Computed values

Pd9TaMg2 (P4/mmm, #123) by PBEsol -> density of states within about 0.4 eV of the Fermi level 0.709 states/eV per atom
Mg4Ca3Ge4 (C2/m, #12) by LDA -> density of states within about 0.4 eV of the Fermi level 0.186 states/eV per atom
Pt3Ti5 (Cmmm, #65), Pd on the Pt site (PdPt) (next to 4 Pt and 8 Ti), 1 in every 12 substituted by r2SCAN -> density of states within about 0.4 eV of the Fermi level 1.166 states/eV per atom
NiNbZrP (P2_1/m, #11) by BEEF-vdW -> density of states within about 0.4 eV of the Fermi level 0.756 states/eV per atom
orthorhombic WB by r2SCAN+SOC -> density of states within about 0.4 eV of the Fermi level 0.357 states/eV per atom
CoB (Cmcm) by LDA -> density of states within about 0.4 eV of the Fermi level 0.457 states/eV per atom
Re3HfS4Te4 (R3m, #160) by PBEsol -> density of states within about 0.4 eV of the Fermi level 0.459 states/eV per atom
Fe5B2Ga (I4/mcm) by r2SCAN -> density of states within about 0.4 eV of the Fermi level 0.480 states/eV per atom, spin polarisation near the Fermi level -30.20 %, largest spin moment on one atom 2.601 μB
Ga3ZnTi12 (P4/mmm, #123), neutral missing Ti atom (VTi) (site 2 of 5), calculated in a cell of 32 atoms by HSE12s -> density of states within about 0.4 eV of the Fermi level 0.800 states/eV per atom
SrIrGaO6 (P312), Pb substituting for Ga, 1 in 6 by r2SCAN -> density of states within about 0.4 eV of the Fermi level 0.647 states/eV per atom
P2Te3 (C2/m, #12) by rVV10 -> density of states within about 0.4 eV of the Fermi level 0.211 states/eV per atom, shear modulus (Hill average) 23.82 GPa, Young's modulus (Hill average) 59.38 GPa, Poisson's ratio (Hill average) 0.246
Al4NiPtRu2 (P4/mmm, #123), Cu on the Ni site (CuNi), 1 in every 4 substituted by PBEsol -> density of states within about 0.4 eV of the Fermi level 0.290 states/eV per atom